r2SCAN+rVV10 gives the band of the symmetric Ge-Si stretch of SiH2 bonded to two Ge (one mode per cell) at the reacting site after the step SiH2(g) → SiH2* (at neighbouring atoms of two dimers in one row (bare Ge and bare Ge)) on clean 2×1-reconstructed Si(001) surface (2.4 nm² surface cell) (remark: the product may have lower forms) an average interatomic distance in the bonds that stretch of 2.452 Å and an axial component of the bond's Cartesian interatomic force constant of 5.8 eV/Å².

HSE06 ΔSCF on r2SCAN+rVV10 geometries predicts that an O atom (bonded to H and C; donating an H bond to F) of intact adsorbed acetic acid on fluorinated monoclinic HfO2(-111), with 18.3 F per nm² (coverage 0.76 per nm²) (remark: its lab check passed, but had no case like this; the surface is metastable, as it has a lower form; a bond of the surface opens) has an O 1s core-level binding energy (CLBE, from the surface's pre-adsorption vacuum level, aligned to one measured peak) of 540.72 eV and a ΔBE(O 1s) vs. the substrate peak of 2.77 eV.

LAK on r2SCAN geometries gives an O atom (bonded to 1 In, 1 Ga and 2 Zn at 1.95 to 2.18 Å) in amorphous In-Ga-Zn oxide (In:Ga:Zn = 3:1:2) (defect-free, quenched sample 6) (remark: such values missed their lab check; a learned potential made the glass) a ¹⁷O quadrupolar coupling constant C_Q of 0.69 MHz.

DFT (r2SCAN) gives hydrogen trapped by the silicon vacancy in cubic ruthenium monosilicide in Pm-3m, #221 (H adjacent to 2 Ru and 2 Si, including the cost of creating the Si vacancy, relative to gas-phase H2 and pure silicon) (remark: not checked against measurements) a heat of solution without zero-point correction of 0.89 eV and an E_sol (with ZPE) of 0.93 eV.